Simulation summary

Calculations on ReCrO₆ (P2₁/m) with rev-vdW-DF2 yield a mean interatomic distance between rhenium and its 4 nearest neighbouring atoms of 1.863 Å.